Computed values

Compound; System; Theory; Remark; Vertical transition level relative to the valence band maximum of Si0.5Ge0.5, q = +1 → 0 [eV]; Lattice relaxation energy following the vertical +1 → 0 transition [eV]; Mass-weighted displacement ΔQ between charge states +1 and 0 [amu^½ Å]
a Si vacancy near the interface of SiO2 on relaxed Si0.5Ge0.5(001); 3.3 Å into the Si0.5Ge0.5 from interface 2, at a site bonded to 2 Ge + 2 Si; HSE06; "one site in one model; one charge is only metastable; a nearby site is lower; a lower state of another sort isn't counted; includes a wider rearrangement of the stack; this method missed its lab check; includes rebonding"; 0.06; 0.29; 22.2